| Crystal | Symmetry | Functional | Result |
|---|---|---|---|
| Hg2Zn3S3Te2 | R3m | Stillinger-Weber (force field) | shear modulus (Hill average) 26.93 GPa; Young's modulus (Hill average) 72.94 GPa; elastic constant C11 132.1 GPa; elastic constant C12 71.95 GPa; elastic constant C13 58.97 GPa; elastic constant C33 112.5 GPa |
| Sc2RhNi | P4/mmm | MACE-MPA-0 (machine-learned potential) | shear modulus (Hill average) 48.67 GPa; Young's modulus (Hill average) 129.0 GPa; elastic constant C11 196.8 GPa; elastic constant C12 81.86 GPa; elastic constant C13 87.01 GPa; elastic constant C33 204.7 GPa |
| CaAg2Zn2 | I4/mmm | SevenNet-l3i5 (machine-learned potential) | shear modulus (Hill average) 10.28 GPa; Young's modulus (Hill average) 29.19 GPa; elastic constant C11 62.73 GPa; elastic constant C12 58.73 GPa; elastic constant C13 56.59 GPa; elastic constant C33 87.37 GPa |
| HHgCl3 | P-1, triclinic | PET-MAD-S 1.6+D3(BJ) (machine-learned potential) | shear modulus (Hill average) 4.38 GPa; Young's modulus (Hill average) 11.50 GPa; Poisson's ratio (Hill average) 0.312 |
| antiperovskite AlY3C | - | PBEsol | shear modulus (Hill average) 65.64 GPa; Young's modulus (Hill average) 155.9 GPa; elastic constant C11 178.8 GPa; elastic constant C12 35.31 GPa; elastic constant C44 61.88 GPa; Poisson's ratio (Hill average) 0.187 |
| Zn2Sr2OSe2F2 | I4/mmm, tetragonal | PBEsol | shear modulus (Hill average) 31.73 GPa; Young's modulus (Hill average) 82.96 GPa; elastic constant C11 133.7 GPa; elastic constant C12 78.38 GPa; elastic constant C13 48.27 GPa |
| ordered GaTeBr0.5I0.5 | Cm, monoclinic | PET-OMat-S+D3(BJ) (machine-learned potential) | shear modulus (Hill average) 8.54 GPa; Young's modulus (Hill average) 21.40 GPa; Poisson's ratio (Hill average) 0.254 |
| ordered CsNa0.25Li0.75Se | I-42m, tetragonal | PET-OMAD-S+D3(BJ) (machine-learned potential) | shear modulus (Hill average) 14.08 GPa; Young's modulus (Hill average) 35.58 GPa; highest zone-centre vibration of the computed cell 343.3 cm⁻¹; energy of mixing from CsNaSe and CsLiSe in the P4/nmm structure 11.55 meV/atom; Poisson's ratio (Hill average) 0.264; longitudinal speed of sound in a polycrystal 3.104 km/s |
| ordered Cd0.2Hg0.4Zn0.4Se | I-4m2, tetragonal | PET-OMat-S (machine-learned potential) | shear modulus (Hill average) 18.64 GPa; Young's modulus (Hill average) 49.41 GPa; elastic constant C11 76.39 GPa; elastic constant C12 24.36 GPa; elastic constant C13 40.00 GPa; elastic constant C33 63.10 GPa |
| NiNbSi | P4/nmm, tetragonal | MACE-MPA-0 (machine-learned potential) | shear modulus (Hill average) 97.02 GPa; Young's modulus (Hill average) 251.9 GPa; elastic constant C11 278.1 GPa; elastic constant C12 176.0 GPa; elastic constant C13 154.3 GPa; elastic constant C33 350.0 GPa |
| Sc3Y5O4 | C2, monoclinic | MACE-MPA-0 (machine-learned potential) | shear modulus (Hill average) 43.69 GPa; Young's modulus (Hill average) 113.0 GPa; highest zone-centre vibration of the computed cell 389.6 cm⁻¹; energy of mixing from Sc2O and Y2O in the I41/amd structure 49.82 meV/atom; Poisson's ratio (Hill average) 0.293; longitudinal speed of sound in a polycrystal 5.560 km/s |
| AlPt6Zr | P4/mmm, tetragonal | MACE-MPA-0 (machine-learned potential) | shear modulus (Hill average) 87.19 GPa; Young's modulus (Hill average) 232.8 GPa; elastic constant C11 321.3 GPa; elastic constant C12 193.6 GPa; elastic constant C13 192.2 GPa; elastic constant C33 319.4 GPa |
| NaAu3ZrSe4 | P-43m | PBEsol | shear modulus (Hill average) 12.13 GPa; Young's modulus (Hill average) 33.42 GPa; elastic constant C11 71.69 GPa; elastic constant C12 32.78 GPa; elastic constant C44 8.75 GPa; Poisson's ratio (Hill average) 0.378 |
| SnPdSc | F-43m, cubic | MACE-MPA-0 (machine-learned potential) | shear modulus (Hill average) 27.70 GPa; Young's modulus (Hill average) 74.22 GPa; elastic constant C11 105.5 GPa; elastic constant C12 63.14 GPa; elastic constant C44 33.17 GPa; Poisson's ratio (Hill average) 0.340 |
| PtPd5Ge3 | Amm2, orthorhombic | PET-OMat-S (machine-learned potential) | shear modulus (Hill average) 36.32 GPa; Young's modulus (Hill average) 100.9 GPa; highest zone-centre vibration of the computed cell 230.4 cm⁻¹; energy of mixing from Pt2Ge and Pd2Ge in the P-62m structure -17.70 meV/atom; Poisson's ratio (Hill average) 0.389; longitudinal speed of sound in a polycrystal 4.220 km/s |
| InNi2Mg | P63/mmc, hexagonal | PET-OMat-S (machine-learned potential) | shear modulus (Hill average) 41.39 GPa; Young's modulus (Hill average) 109.2 GPa; energy relative to the Fm-3m structure 35.58 meV/atom; Poisson's ratio (Hill average) 0.320; longitudinal speed of sound in a polycrystal 4.757 km/s; transverse speed of sound in a polycrystal 2.448 km/s |
| chalcopyrite MgSiAs2 | - | r²SCAN | shear modulus (Hill average) 32.60 GPa; Young's modulus (Hill average) 84.04 GPa; elastic constant C11 106.7 GPa; elastic constant C12 46.18 GPa; elastic constant C13 54.59 GPa; elastic constant C33 77.59 GPa |
| GaIrBe4 | F-43m, cubic | PET-OMAD-S (machine-learned potential) | shear modulus (Hill average) 125.5 GPa; Young's modulus (Hill average) 301.6 GPa; elastic constant C11 346.6 GPa; elastic constant C12 79.79 GPa; elastic constant C44 120.4 GPa; Poisson's ratio (Hill average) 0.202 |
| AgCaSrP | F-43m, cubic | PBEsol | shear modulus (Hill average) 27.62 GPa; Young's modulus (Hill average) 69.61 GPa; elastic constant C11 102.0 GPa; elastic constant C12 21.62 GPa; elastic constant C44 21.39 GPa; Poisson's ratio (Hill average) 0.260 |
| Ca2GeI6 | R-3m, rhombohedral | rVV10 | shear modulus (Hill average) 8.79 GPa; Young's modulus (Hill average) 22.54 GPa; elastic constant C11 34.82 GPa; elastic constant C12 10.90 GPa; elastic constant C13 10.22 GPa |
| Cu3HgAl8 | Pm-3m | HSE06 | shear modulus (Hill average) 37.25 GPa; Young's modulus (Hill average) 98.46 GPa; Poisson's ratio (Hill average) 0.322; longitudinal speed of sound in a polycrystal 5.343 km/s; transverse speed of sound in a polycrystal 2.740 km/s; elastic Debye temperature 355.8 K |
| K2HgSiS2Se2 | C2 | PET-OMAD-S+D3(BJ) (machine-learned potential) | shear modulus (Hill average) 17.39 GPa; Young's modulus (Hill average) 45.00 GPa; Poisson's ratio (Hill average) 0.294; longitudinal speed of sound in a polycrystal 3.600 km/s; transverse speed of sound in a polycrystal 1.945 km/s; elastic Debye temperature 224.4 K |
| Sc2Cl2IBr3 | P1 | PET-MAD-S 1.6+D3(BJ) (machine-learned potential) | shear modulus (Hill average) 7.17 GPa; Young's modulus (Hill average) 18.09 GPa; highest zone-centre vibration of the computed cell 323.7 cm⁻¹; energy of mixing from ScClI2 and ScClBr2 in the C2/m structure 2.995 meV/atom; Poisson's ratio (Hill average) 0.261 |
| WSrO4 | P2/c, monoclinic | PET-OMAD-S (machine-learned potential) | shear modulus (Hill average) 39.21 GPa; Young's modulus (Hill average) 101.9 GPa; Poisson's ratio (Hill average) 0.299; longitudinal speed of sound in a polycrystal 4.503 km/s; transverse speed of sound in a polycrystal 2.411 km/s; elastic Debye temperature 334.5 K |